Crystal & Space group & Method & Remark & Result \\
\hline
Pd7In5 & P-1 & DFT-r2SCAN & - & enthalpy of formation -0.6 eV atom⁻¹ \\
Ti2FeB6 & P6/mmm & DFT-r2SCAN & - & cell volume per atom 8 Å^3/atom \\
Al$_{4}$Ir$_{3}$Mn$_{4}$ & I4mm, No. 107 & DFT-r2SCAN & the magnetic order is undecided & total magnetic moment per atom 0.0 μ_B/atom \\
Ba$_{3}$Ge$_{4}$O$_{6}$ & P$\bar{1}$, No. 2 & DFT-r2SCAN & - & total magnetic moment per atom 0.0 μ_B/atom \\
CsPO$_{3}$ & C222$_{1}$, No. 20 & r2SCAN0 & - & total magnetic moment per atom 0.0 μ_B/atom \\
Fe$_{9}$Mn$_{3}$O$_{16}$ & P$\bar{4}$m2, No. 115 & r2SCAN+U & - & enthalpy of formation -1.8 eV atom⁻¹ \\
OsNa$_{2}$F$_{7}$ & P$\bar{1}$, No. 2 & DFT-r2SCAN & - & cell volume per atom 15 Å^3/atom \\
CoAu2Mo2Te5 & P21/m & r2SCAN+rVV10 & - & enthalpy of formation -0.2 eV atom⁻¹ \\